DFT results

Calculations on an In atom (bonded to 5 O; 2.68 Å from the defect) at interstitial H (charge -1; as a hydroxyl; nearest metals Zn at 2.6 Å, In at 2.7 Å, Ga at 2.7 Å, Zn at 2.8 Å and Ga at 2.9 Å) in InGaZnO<sub>4</sub> (amorphous, low density, 4.75 g/cm³) with r2SCAN (remark: such values missed their lab check, which had only other elements; a learned potential made the glass; metals trap two of the electrons, and in HSE06 such forms are almost never as stable as charge +1; includes a lasting rearrangement of the glass) yield a quadrupole coupling C_Q of ¹¹⁵In of 127 MHz and a field-gradient asymmetry η of 0.78.

With LAK on r2SCAN geometries, we obtain for an In atom (bonded to 5 O; 3.42 Å from the defect) at an O vacancy (charge +2; the missing O was bonded to 2 In and 1 Ga; nearest metals In at 2.2 Å, Ga at 2.9 Å, Zn at 3.2 Å, In at 3.4 Å and Ga at 3.8 Å) in amorphous In-Ga-Zn oxide (In:Ga:Zn = 2:1:1) (remark: such values missed their lab check, which had only other elements; a learned potential made the glass) a quadrupole coupling C_Q of ¹¹⁵In of -383 MHz.